Ru₅NiGe₃Si₃ (Imm2) was studied in SevenNet-l3i5 (machine-learned potential), where its GH equals 23.21 GPa, its Young's modulus E in the Hill approximation equals 67.48 GPa, its isotropic Poisson ratio (VRH) equals 0.454, its isotropic aggregate VP equals 5.484 km s⁻¹, its polycrystalline transverse sound velocity equals 1.598 km s⁻¹ and its elastic Debye temperature θD equals 229.6 K.
Within PET-MAD-S 1.6 (machine-learned potential), CuGaS₂ (P3m1) is found to have a GH of 30.91 GPa, a Young's modulus E in the Hill approximation of 81.57 GPa and an energy per atom referenced to the I4̄2d structure of 109.9 meV per atom.
Within SevenNet-0 (machine-learned potential), ordered Mg₀.₂₅Cd₀.₃₇₅Zn₀.₃₇₅O (P3m1) is found to have a GH of 28.27 GPa, a Young's modulus E in the Hill approximation of 77.96 GPa, an elastic stiffness coefficient c11 of 144.1 GPa, an elastic stiffness coefficient c12 of 85.65 GPa, an elastic stiffness coefficient c13 of 83.86 GPa and an elastic stiffness coefficient c33 of 174.7 GPa.
Within DFT (PBEsol), wurtzite AlN (P6₃mc) is found to have a GH of 119.3 GPa, a Young's modulus E in the Hill approximation of 299.0 GPa, an elastic stiffness coefficient c11 of 379.6 GPa, an elastic stiffness coefficient c12 of 137.0 GPa and an elastic stiffness coefficient c13 of 107.2 GPa. Experimentally, it has a shear modulus of 131 GPa, a Young's modulus of 310 GPa (ceramic, 99.8% pure), a C11 of 410 GPa (wurtzite, 300 K), a C12 of 149 GPa (wurtzite, 298 K) and a C13 of 99 GPa (wurtzite, 298 K).
Within r2SCAN meta-GGA, NaCuSe (P4/nmm) is found to have a GH of 23.34 GPa, a Young's modulus E in the Hill approximation of 60.00 GPa, an elastic stiffness coefficient c11 of 95.22 GPa, an elastic stiffness coefficient c12 of 15.38 GPa and an elastic stiffness coefficient c13 of 31.47 GPa.
Within PET-MAD-S 1.6 (machine-learned potential), Na₃F₂Cl (C2/m) is found to have a GH of 16.78 GPa, a Young's modulus E in the Hill approximation of 43.80 GPa, a max. Γ phonon freq. (computed cell) of 284.8 cm^-1, a configurational energy (Immm ordering taken as zero) of -8.580 meV per atom, an isotropic Poisson ratio (VRH) of 0.305 and an isotropic aggregate VP of 4.838 km s⁻¹.
B2 W₀.₅Mo₀.₅ (Pm3̄m) (initialized in the CsCl-type phase) was studied in PET-OMat-S (machine-learned potential), where its GH equals 133.7 GPa, its Young's modulus E in the Hill approximation equals 344.6 GPa, its elastic stiffness coefficient c11 equals 474.5 GPa, its elastic stiffness coefficient c12 equals 171.6 GPa and its elastic stiffness coefficient c44 equals 122.9 GPa.
Within Stillinger-Weber (force field), Zn₂HgS₂Te (P3m1) is found to have a GH of 25.02 GPa, a Young's modulus E in the Hill approximation of 68.87 GPa, an elastic stiffness coefficient c11 of 141.8 GPa, an elastic stiffness coefficient c12 of 79.06 GPa, an elastic stiffness coefficient c13 of 73.04 GPa and an elastic stiffness coefficient c33 of 109.5 GPa.
Rb₂VNbO₆ (Fm3̄m) was studied in PET-OMAD-S (machine-learned potential), where its GH equals 116.4 GPa, its Young's modulus E in the Hill approximation equals 286.3 GPa, its elastic stiffness coefficient c11 equals 332.8 GPa, its elastic stiffness coefficient c12 equals 98.68 GPa, its elastic stiffness coefficient c44 equals 115.9 GPa and its isotropic Poisson ratio (VRH) equals 0.230.
Within SevenNet-l3i5 (machine-learned potential), LiNbOH3 (P-1) is found to have a GH of 23.10 GPa and a Young's modulus E in the Hill approximation of 61.46 GPa.
Within MACE-MPA-0 (machine-learned potential), Ta2NbAl9 (C2/m) is found to have a GH of 116.6 GPa, a Young's modulus E in the Hill approximation of 281.8 GPa, an isotropic Poisson ratio (VRH) of 0.209, an isotropic aggregate VP of 7.087 km s⁻¹, a polycrystalline transverse sound velocity of 4.300 km s⁻¹ and an elastic Debye temperature θD of 569.7 K.
ordered In₀.₈Ga₀.₂Sb₀.₂As₀.₈ (I4̄m2) was studied in PET-OMAD-S (machine-learned potential), where its GH equals 24.03 GPa, its Young's modulus E in the Hill approximation equals 62.51 GPa, its elastic stiffness coefficient c11 equals 89.23 GPa, its elastic stiffness coefficient c12 equals 25.90 GPa, its elastic stiffness coefficient c13 equals 42.03 GPa and its elastic stiffness coefficient c33 equals 71.76 GPa.
anti-Ruddlesden–Popper Ca4As2O (I4/mmm) was studied in DFT (PBEsol), where its GH equals 43.60 GPa, its Young's modulus E in the Hill approximation equals 105.8 GPa, its elastic stiffness coefficient c11 equals 135.8 GPa, its elastic stiffness coefficient c12 equals 22.43 GPa and its elastic stiffness coefficient c13 equals 30.15 GPa.
PdRu₃GeSi₃ (Pm) was studied in SevenNet-l3i5 (machine-learned potential), where its GH equals 60.78 GPa and its Young's modulus E in the Hill approximation equals 163.1 GPa.
Within SevenNet-l3i5 (machine-learned potential), Ti₂NbCAs₂ (P3m1) is found to have a GH of 55.83 GPa, a Young's modulus E in the Hill approximation of 148.4 GPa, an elastic stiffness coefficient c11 of 205.7 GPa, an elastic stiffness coefficient c12 of 90.52 GPa, an elastic stiffness coefficient c13 of 125.1 GPa and an elastic stiffness coefficient c33 of 217.6 GPa.
Within PET-OMAD-S (machine-learned potential), Ta3Al (Pm-3n) is found to have a GH of 65.65 GPa, a Young's modulus E in the Hill approximation of 174.3 GPa, an elastic stiffness coefficient c11 of 308.4 GPa, an elastic stiffness coefficient c12 of 98.56 GPa, an elastic stiffness coefficient c44 of 47.52 GPa and an isotropic Poisson ratio (VRH) of 0.328.